Simulation summary

SiBr3At [Pmn21] was studied in mTASK, where its computed bandgap energy equals 4.9 eV.
Within EAM (force field), AuPt<sub>6</sub>Fe [P4/mmm, no. 123] is found to have a polycrystalline shear modulus in the Voigt-Reuss-Hill approximation of 59.52 GPa, a Hill-averaged Young's modulus of 166.0 GPa, an elastic tensor component C<sub>11</sub> of 332.8 GPa, an elastic tensor component C<sub>12</sub> of 243.0 GPa, an elastic tensor component C<sub>13</sub> of 232.1 GPa and an elastic tensor component C<sub>33</sub> of 287.3 GPa.
Within DFT (PBEsol), NbTa<sub>3</sub>Zr<sub>2</sub>N<sub>2</sub> [P4mm, no. 99] is found to have an E<sub>f</sub> of -1.0 eV per atom.
TiO [P-62m] (-0.75% biaxial strain in the (0001) plane) was studied in DFT (r2SCAN), where its N(E) within ~0.2 eV of E<sub>F</sub> equals 0.104 states/eV per atom, its E<sub>strained</sub> − E<sub>unstrained</sub> equals 1.703 meV atom⁻¹ and its mean biaxial stress (tension positive) equals -3.622 GPa.
Within r²SCAN+SOC, ZnCu<sub>2</sub>LiSc<sub>4</sub> [R-3m, no. 166] is found to have an E<sub>f</sub> of -0.2 eV per atom.
Within DFT (PBEsol), Hg<sub>2</sub>MgS<sub>3</sub> [Imm2, no. 44] (remark: doubtful: it relaxed to a cell whose proportions differ from the given one's by over 8%) is found to have a computed bandgap energy of 0.5 eV.
Within DFT (r2SCAN), Ge<sub>2</sub>SnSiO<sub>8</sub> [Pmmm, no. 47] is found to have an electron effective mass of 0.28 mₑ.
Co<sub>4</sub>Pt<sub>3</sub>Fe<sub>4</sub>Mn [Pmmm, no. 47] was studied in DFT (r2SCAN), where its average volume per atom equals 13 Å³ per atom.
Within MEAM (force field), Cu<sub>3</sub>Pt [Pmm2, no. 25] (under uniaxial strain of -1% in the [010] direction) (remark: doubtful: it relaxed to a cell whose proportions differ from the given one's by over 8%) is found to have an average volume per atom of 13 Å³ per atom.
In<sub>4</sub>BSb<sub>2</sub>As<sub>3</sub> [R3m, no. 160] was studied in SCAN+rVV10, where its N(E) within ~0.2 eV of E<sub>F</sub> equals 0.118 states/eV per atom.
Zn<sub>2</sub>PbMgSe<sub>4</sub> [I-42m, no. 121] was studied in DFT-LDA, where its electron effective mass equals 0.65 mₑ.
C<sub>4</sub>H<sub>6</sub>Cl<sub>10</sub>Si<sub>4</sub> [P-1, no. 2] (under 2 GPa pressure) was studied in rVV10, where its m<sub>h</sub>* (harmonic average over directions) equals 1.616 mₑ.
SnSr<sub>2</sub>O<sub>4</sub> [P2<sub>1</sub>/c, no. 14] (under uniaxial strain of -0.8% in the [010] direction) was studied in DFT (PBEsol) (remark: doubtful), where its m<sub>h</sub>* (harmonic average over directions) equals 2.851 mₑ.
La5Sb4As [Immm] was studied in hybrid DFT (HSE06), where its computed bandgap energy equals 0.0 eV.
GeSe2 [I-42d] (+0.8% biaxial strain in the (001) plane) was studied in DFT (r2SCAN), where its computed bandgap energy equals 2.0 eV. Measurements on unstrained GeSe2 (amorphous) find an optical gap of 2.24 eV (298 K, approximate).
Within WC, Nb3Mo3SnGe [R3] is found to have an average volume per atom of 17 Å³ per atom.
Ag<sub>5</sub>V [P2/m, no. 10] was studied in DFT (PBEsol), where its average volume per atom equals 16 Å³ per atom.
B<sub>3</sub>N<sub>2</sub>P [Fmm2, no. 42] (under 3 GPa pressure) was studied in BEEF-vdW (remark: doubtful: the gap is so narrow that the bands may be crossed or inverted), where its computed bandgap energy equals 0.1 eV.
CaMgSb2 [I4/mmm] was studied in SG4, where its frequency of the lowest Γ-point optical mode (negative values denote imaginary frequencies) equals -40.71 cm⁻¹.
MoSn2SSe5 [P3m1] was studied in r²SCAN+rVV10, where its average volume per atom equals 24 Å³ per atom.
Within DD-RSH-CAM, CaH<sub>4</sub>O<sub>2</sub>Br<sub>2</sub> [C2/m, no. 12] is found to have a computed bandgap energy of 8.3 eV.
Within hybrid DFT (HSE06), AlCu<sub>2</sub>Sr<sub>2</sub> [R-3m, no. 166] (biaxial ε<sub>∥</sub> = -2.4%, (0001) plane) is found to have a N(E) within ~0.2 eV of E<sub>F</sub> of 0.507 states/eV per atom.
Bi<sub>2</sub>SnZn [Fm-3m, no. 225] was studied in DFT (r2SCAN), where its E<sub>f</sub> equals 0.3 eV per atom.
TiBi<sub>2</sub>SrO<sub>6</sub> [R3, no. 146] was studied in hybrid DFT (HSE06), where its computed bandgap energy equals 4.0 eV.